Simulation summary

crystal & space group & case & theory & remark & result \\
\hline
Ta$_2$AlC & P6$_3$/mmc, hexagonal & Ca atom occupying an Al lattice site & PBEsol on r2SCAN geometries & not checked against measurements & dissolution energy of Ca with elemental bulk Ca and Al as reference states 2.56 eV \\
TaN & P$\bar{6}$m2, hexagonal & Ca atom occupying a Ta lattice site, chemical potentials bounded by the elemental phases or spontaneous vacancy formation, competing compounds not considered & r²SCAN & not checked against measurements; a structure wasn't relaxed in its final electronic state & defect formation energy of dissolved Ca, Ta-rich chemical potentials, bulk Ca reference 2.87 eV; defect formation energy of dissolved Ca, N-rich chemical potentials, bulk Ca reference 0.22 eV \\